DFT results

We ran r2SCAN on r2SCAN+rVV10 geometries on a surface Si atom (bonded to 3 N and H; 0.3 Å below the adsorbate-free surface's top heavy atom) beside intact adsorbed GeH4 on beta-Si3N4 (0001) (clean surface) (coverage 0.67 per nm²) (remark: the surface is metastable, as it has a lower form; at best metastable, as a reacted form is lower) and found that its Bader atomic charge q(Si) in the electronic ground state is 2.95 e and its Q_Bader of Si (final state, incl. core-hole charge) is 2.71 e. When a surface Si atom (bonded to H, O and 2 C, and to B of the adsorbate; 1.5 Å below the adsorbate-free surface's top heavy atom) beside reacted BH3 (turned into CH6B (with CH3 from the slab, on Si)) on α-cristobalite SiO2(101) surface with 2.4 OSi(CH3)3 and 2.4 OH groups per nm² (coverage 0.61 per nm²) is calculated with r2SCAN on r2SCAN+rVV10 geometries (remark: one of several forms of this termination; other products may be lower), the Bader atomic charge q(Si) in the electronic ground state is 2.87 e and the Q_Bader of Si (final state, incl. core-hole charge) is 2.09 e.